First-principles data

## orthorhombic Ti2AgAl3 (No. 65), +1.5% biaxial strain in the (010) plane, other dimensions held
PBEsol results
lowest zone-center optical phonon frequency (negative if imaginary): 109.4 cm⁻¹

## SrLaAg2As2 (P-3m1)
PBEsol results
lowest zone-center optical phonon frequency (negative if imaginary): 75.49 cm⁻¹

## NbRhCu4 (F-43m), at 6 GPa
HSE06 results
lowest zone-center optical phonon frequency (negative if imaginary): 92.06 cm⁻¹

## cubic TaCo2Al (No. 225), -2.25% biaxial strain in the (001) plane
PBEsol results
lowest zone-center optical phonon frequency (negative if imaginary): 198.2 cm⁻¹

## tetragonal MgHfN2 (No. 141)
PBEsol results
lowest zone-center optical phonon frequency (negative if imaginary): 134.1 cm⁻¹

## trigonal CoAg3C6N6 (No. 162)
PBEsol results
lowest zone-center optical phonon frequency (negative if imaginary): 20.86 cm⁻¹
mean high-frequency relative permittivity: 3.475
zero-frequency electronic refractive index (directional average): 1.864
extraordinary minus ordinary refractive index: 0.145

## cubic LaYAuZn (No. 216)
PBEsol+SOC results
lowest zone-center optical phonon frequency (negative if imaginary): 59.99 cm⁻¹

## Cs2Li4Br5Cl (I-42m), at 0.5 GPa
PBEsol results
lowest zone-center optical phonon frequency (negative if imaginary): 49.60 cm⁻¹

## Ti3Ir2Ga3 (P-62m)
PBEsol results
lowest zone-center optical phonon frequency (negative if imaginary): 105.0 cm⁻¹
phonon contribution to the basal-plane electrical resistivity at 300 K: 95.42 μΩ·cm
300 K lattice-scattering resistivity along c: 58.19 μΩ·cm
λ: 0.335
conduction-electron mean free path at 300 K: 4.553 nm

## monoclinic C2H2O4 (No. 14)
rVV10 results
lowest zone-center optical phonon frequency (negative if imaginary): 69.38 cm⁻¹

## trigonal CaBi2O6 (No. 162), -0.5% biaxial strain in the (0001) plane
r2SCAN results
lowest zone-center optical phonon frequency (negative if imaginary): 73.94 cm⁻¹

## orthorhombic BaAl2Se2Te2 (No. 66)
r2SCAN results
lowest zone-center optical phonon frequency (negative if imaginary): 28.51 cm⁻¹
mean high-frequency relative permittivity: 5.300
zero-frequency electronic refractive index (directional average): 2.302

## orthorhombic BN (No. 42), +2.25% shear strain between [001] and [100]
LDA results
lowest zone-center optical phonon frequency (negative if imaginary): 760.8 cm⁻¹

## CaAgSCl (R-3m)
PET-OMat-S+D3(BJ) (machine-learned potential) results
lowest zone-center optical phonon frequency (negative if imaginary): 51.62 cm⁻¹

## Cd6ZrO8 (Fm-3m)
PBEsol+U+D3(BJ)-ATM results
lowest zone-center optical phonon frequency (negative if imaginary): 53.11 cm⁻¹

## rhombohedral Nb2Mo3 (No. 166), at 2 GPa
PBEsol results
lowest zone-center optical phonon frequency (negative if imaginary): 201.4 cm⁻¹

## A15 Mo3Si (No. 223), on the lattice of Ti3Si
HSE06 results
lowest zone-center optical phonon frequency (negative if imaginary): 131.4 cm⁻¹

## HfNbWC2 (R3m)
PBEsol results
lowest zone-center optical phonon frequency (negative if imaginary): 102.0 cm⁻¹
phonon contribution to the basal-plane electrical resistivity at 300 K: 21.58 μΩ·cm
300 K lattice-scattering resistivity along c: 18.14 μΩ·cm
λ: 0.370
conduction-electron mean free path at 300 K: 8.275 nm

## rhombohedral ordered Cd0.25Mg0.75Te (No. 160)
PBEsol results
lowest zone-center optical phonon frequency (negative if imaginary): 25.24 cm⁻¹
mean high-frequency relative permittivity: 6.272
zero-frequency electronic refractive index (directional average): 2.504
extraordinary minus ordinary refractive index: -0.032

## delafossite YCuO2 (No. 166)
PBEsol results
lowest zone-center optical phonon frequency (negative if imaginary): 122.5 cm⁻¹
directionally averaged lattice thermal conductivity κ_L at 300 K: 15.87 W m-1 K-1
in-plane (⊥ c) lattice thermal conductivity at 300 K: 14.98 W m-1 K-1
mean κ_lat of the monoisotopic crystal at T = 300 K: 16.07 W m-1 K-1

## tetragonal Sc2ZrIn (No. 123), +1% biaxial strain in the (001) plane
LDA results
lowest zone-center optical phonon frequency (negative if imaginary): 109.3 cm⁻¹

## Au5Sn (R32), +1.5% uniaxial strain along [0001]
HSE06 results
lowest zone-center optical phonon frequency (negative if imaginary): 34.84 cm⁻¹

## rhombohedral Sr2Au3Ge (No. 166), -1.5% biaxial strain in the (0001) plane
PBEsol results
lowest zone-center optical phonon frequency (negative if imaginary): 42.12 cm⁻¹

## tetragonal SrCuSeF (No. 129)
PBEsol results
lowest zone-center optical phonon frequency (negative if imaginary): 48.83 cm⁻¹